We ran r²SCAN shifted to the HSE06 gap on Ag2P7 (space group C2/m) and found that its refractive index at 589 nm (at 3° from a) is 4.02, its refractive index at 589 nm (nearly perpendicular to the ab plane) is 4.08 and its refractive index at 589 nm (along b) is 4.09.
When C5H7Cl2N5 (space group Pnma, #62) is calculated with r²SCAN+rVV10 shifted to the HSE06 gap, the refractive index at 589 nm (along a) is 2.00, the refractive index at 589 nm (along b) is 1.58 and the refractive index at 589 nm (along c) is 1.97.
When BaSrAuN (space group Cmcm, #63) is calculated with r²SCAN shifted to the HSE06 gap + SOC, the refractive index at 589 nm (along a) is 2.06, the refractive index at 589 nm (along b) is 3.30 and the refractive index at 589 nm (along c) is 2.69.
When RbTaV2O8 (space group Pnma) is calculated with r²SCAN shifted to the HSE06 gap, the refractive index at 589 nm (along a) is 2.05, the refractive index at 589 nm (along b) is 2.04 and the refractive index at 589 nm (along c) is 2.06.
We ran r²SCAN+rVV10 shifted to the HSE06 gap on Rb3Pm2AcSe6 (space group C2/m) and found that its refractive index at 589 nm (perpendicular to the ab plane) is 2.27, its refractive index at 589 nm (along b) is 2.42 and its refractive index at 589 nm (along a) is 2.42.
We ran r²SCAN shifted to the HSE06 gap on Rb2Zn2TeO6 (space group C2/m, #12) and found that its refractive index at 589 nm (perpendicular to the ab plane) is 1.77, its refractive index at 589 nm (along a) is 1.82 and its refractive index at 589 nm (along b) is 1.83.
We ran r²SCAN shifted to the HSE06 gap on AgBiCr2O8 (space group I-4, #82) and found that its refractive index at 589 nm (across c) is 2.97 and its refractive index at 589 nm (along c) is 2.73.
We ran r²SCAN shifted to the HSE06 gap on Fr2PdF4 (space group P4/mmm) and found that its refractive index at 589 nm (across c) is 1.58 and its refractive index at 589 nm (along c) is 1.55.
When ScInVCl6 (space group P-31c, #163) is calculated with r²SCAN+U+rVV10 shifted to the HSE06 gap, the refractive index at 589 nm (across c) is 1.95 and the refractive index at 589 nm (along c) is 1.97.
We ran r²SCAN+rVV10 shifted to the HSE06 gap on Cs3HBr2 (space group P-3m1, #164) and found that its refractive index at 589 nm (across c) is 1.67 and its refractive index at 589 nm (along c) is 1.68.
When GaOF (space group P21/c, #14) is calculated with r²SCAN shifted to the HSE06 gap, the refractive index at 589 nm (at 16° from a) is 1.64, the refractive index at 589 nm (along b) is 1.65 and the refractive index at 589 nm (at 28° from c) is 1.68.
When In(IO3)3 (space group P63) is calculated with r²SCAN shifted to the HSE06 gap, the refractive index at 589 nm (across c) is 2.04 and the refractive index at 589 nm (along c) is 1.87.
When C6H18N4O6 (space group P21/c, #14) is calculated with r²SCAN+rVV10 shifted to the HSE06 gap, the refractive index at 589 nm (along b) is 1.54, the refractive index at 589 nm (nearly perpendicular to the ab plane) is 1.59 and the refractive index at 589 nm (at 8° from a) is 1.64.
When CaLaMo2O6 (space group Pm) is calculated with r²SCAN+U shifted to the HSE06 gap, the refractive index at 589 nm (at 42° from c) is 1.18, the refractive index at 589 nm (along b) is 2.33 and the refractive index at 589 nm (at 42° from a) is 2.52.
When Ag2PdF8 (space group C2/m, #12) is calculated with r²SCAN shifted to the HSE06 gap, the refractive index at 589 nm (at 46° from c) is 2.34, the refractive index at 589 nm (nearly perpendicular to the ac plane) is 2.41 and the refractive index at 589 nm (at 39° from a) is 2.58.
When Ba2Ca(HPO4)2(H2PO4)2 (space group P21/c) is calculated with r²SCAN shifted to the HSE06 gap, the refractive index at 589 nm (along b) is 1.60, the refractive index at 589 nm (at 35° from a) is 1.61 and the refractive index at 589 nm (at 24° from c) is 1.64.